Calculated properties

Task: estimate the r2SCAN with HSE06 band edges result for Sb_Ge in Bi2GeO5 [Cmc2_1, orthorhombic] (at the chemical potential limit most favorable to the defect).
Answer: midgap formation energy 1.06 eV